Computed values

| crystal | symmetry | case | functional | remark | result | observed |
|---|---|---|---|---|---|---|
| Co | R-3m | (0001) surface, 14.7 Å film | LDA | - | net magnetic moment μ 1.66 Bohr magnetons per atom | - |
| Ti₂Ir₂SiGe | Pmn2₁ | - | r2SCAN | - | average distance from Ge to its 9 nearest neighbors 2.608 Å | - |
| ZnSiP2 | C2 | - | HSE06 | - | Debye temperature from elastic wave velocities 508.6 K | ZnSiP2 (I-42d): Debye temperature 445.2 K (calorimetric, extrapolated to 0 K) |
| Ti₂W₅ | R-3m | Ta incorporated on the W sublattice (next to 6 Ti and 8 W), x_Ta = 5% | PBEsol | - | density of electronic states g(E) within roughly 0.4 eV on either side of the Fermi level 0.859 states/eV per atom | - |
| Ge₇Si₅ | Pm | - | GW (G0W0 from r2SCAN) | - | computed largest energy gap near the Fermi level 0.991 eV; computed energy separation between the highest filled and lowest empty states 0.991 eV | - |
| HfPd₄Au₄(110) | I4/mmm | 12.2 Å thick layer | PBEsol | - | vacuum work function 4.96 eV | - |
| Ta₅NbRh₂ | P-4m2 | Ti incorporated on the Nb sublattice, 1 out of 4 | AM05 | doubtful: it includes the strain energy of another functional's geometry | energy of substitution -0.36 eV | - |
| Mo₃VSe₄Te₄ | P1 | neutral Te-site vacancy (site 3 of 4), 24-atom cell, μ_i = μ_i(pure element) | rVV10 | doubtful: it relaxed to a cell whose proportions differ from the given one's by over 8% | formation energy 2.19 eV | - |